Simulation summary

Compound, Symmetry, Method, Remark, Formation energy [eV/atom]
BaAu2P4, I4/mmm, r2SCAN, -, -0.4
Hf2V3Ni, R-3m, vdW-DF2, -, -0.2
Cs2PdBr3Cl, Amm2, AM05, -, -1.5
Pb7Sn3, C2/m, PBEsol, -, 0.0
Zr2PdSi2, P4/mbm, rSCAN, -, -1.0
Ti4TaPd3, P4/mmm, HSE06, -, -0.4
CsRb2LaI6, R3, PBEsol, -, -1.7
ordered Ga0.625Al0.375N, P3m1, r2SCAN+rVV10, -, -1.1
Rh7Pt, Fm-3m, PET-OMAD-S (machine-learned potential), -, 0.0
Ca4TeSBr2, P2/m, PBEsol+D3(BJ), doubtful: it includes the strain energy of another functional's geometry, -1.8
MgAg2GeS4, P-42m, r2SCAN, -, -0.6
NiMgZn5, P4/mmm, MACE-MPA-0 (machine-learned potential), -, 0.0
PbZn2HgSe2Te2, Cm, PBEsol, -, -0.3
NbCoPtSi2, I-4m2, RPA@PBEsol, doubtful: it includes the strain energy of another functional's geometry, -0.4
Mg2Y6Ga3Si, I4mm, PBEsol, -, -0.5
K3CuO2, Ibam, PBEsol, -, -1.0